Computed values

Within r2SCAN+SOC, electrons in Hf2FePdSb2 (I-42d) (remark: The undoped crystal's own electrons and holes change the coefficient by 10 μV/K or more up to 10¹⁹ per cm³ at 900 K, and the second set's often at heavier doping and lower temperature too. Those values hang on the gap, and on giving electrons and holes the same relaxation time. HSE06 gives these bands a gap of 1.20 eV) is found to have a Seebeck coefficient at 600 K (doping 1e+18 per cm³) of -661 μV/K, a Seebeck coefficient at 600 K (doping 1e+19 per cm³) of -465 μV/K, a Seebeck coefficient at 600 K (doping 1e+20 per cm³) of -274 μV/K and a Seebeck coefficient at 600 K (doping 1e+21 per cm³) of -125 μV/K.